DFT results

At the HSE06 level, a Te-for-Ge substitution (Te_Ge) in half-Heusler TiPtGe [F-43m] (25% Te-doped) shows a calculated HOMO-LUMO energy gap ΔE_HL of 0.000 eV, a net magnetic moment of the simulation cell (spin only) of 1.994 Bohr magnetons and a largest atomic spin magnetic moment of 0.650 Bohr magnetons.
According to r2SCAN+SOC, ScIr2In [P4/mmm] has an electronic density of states near the Fermi level (within about 0.4 eV) of 0.227 states/eV per atom.
According to MS1, ZrNbMn4 [P-3m1] (remark: doubtful) has a magnetization M of 1.22 μB/atom.
According to LDA, an isolated sheet of MgSn3O4 [C2/m] (2 layers thick) has an electron affinity χ of 3.10 eV.
According to r2SCAN, a Sb-for-Sn substitution (Sb_Sn) in a sheet of NbSn2S6 (1/8 substitution) has an electronic density of states near the Fermi level (within about 0.4 eV) of 0.195 states/eV per atom.
At the MACE-MPA-0 (machine-learned potential) level, a neutral Hf vacancy (V_Hf) in HfPtCuIn [F-43m] (relative to the pure elements, supercell of 32 atoms) shows a defect formation enthalpy ΔH_f of 0.93 eV.
According to r2SCAN, an In-for-Zn substitution (In_Zn) (site 3 of 3) in MgZn3Se3Te [R3m] (1/12 substitution) has a unit-cell edge length a of 4.176 angstrom, a cell parameter along the c axis of 40.95 angstrom, a mean dopant–neighbour distance over the 4 closest atoms of 2.763 angstrom and a relative change in volume per atom of 2.585 %.
In experiments on undoped AgAlO2 (β, cristobalite type), the band gap is 2.95 eV. At the PBEsol level, a Se-for-Ag substitution (Se_Ag) in AgAlO2 [P6_3/mmc] (1/8 substitution) shows a calculated max. energy gap near E_F of 0.924 eV and a calculated HOMO-LUMO energy gap ΔE_HL of 0.000 eV.
According to LDA, Ag4Hg2Sn2Se7S [Pm] (remark: doubtful: it includes the strain energy of another functional's geometry) has a formation energy referenced to the Pmn21 phases of Ag2HgSnSe4 and Ag2HgSnS4 of -0.259 meV/atom.
At the r2SCAN level, a (0 1 0)-oriented surface of Cd4HgS4Te [Imm2] (8.5-Å-thick slab) shows an electron affinity χ of 4.35 eV.
According to PBEsol, MgZnPb6S8 [P-1] has a harmonic mean of the directional hole effective masses of 0.221 m₀.
According to PBEsol, a neutral Si vacancy (V_Si) in Ca3Ni4Si4 [I-43m] (relative to the pure elements, supercell of 33 atoms) has a defect formation enthalpy ΔH_f of 1.76 eV.
According to MACE-MPA-0+D3(BJ) (machine-learned potential), a neutral Sb antisite on the S site (Sb_S) (6-fold site) in Bi2Sb4S2Te7 [P3m1] (relative to the pure elements, supercell of 45 atoms) has a defect formation enthalpy ΔH_f of 1.27 eV.
According to PBEsol, a (11-20)-oriented surface of MgYRh4Sb2 [R-3m] (11.1-Å-thick slab) has a surface energy of 1.20 J m-2.
At the MS-PBEl level, a (0 1 0)-oriented surface of Ga3NAsSb [Imm2] (7.8-Å-thick slab) shows a WF of 3.80 eV.
According to PBE0, B substituting for Ge in Ba2MgGe2O7 [P-421m] (1 in 4) (remark: doubtful) has a calculated max. energy gap near E_F of 3.098 eV.